compound, system, theory, remark, "total energy minus the combined energy of 0.5 BaTiO3 and 0.5 YAlO3, each in the perovskite structure [meV per formula unit]"
perovskite-phase BaTiO3 with Y occupying 4 of the Ba sites and Al occupying 4 of the Ti sites in 8 formula units, a single unstressed quasi-random cell, PBEsol, not checked against measurements, 416.3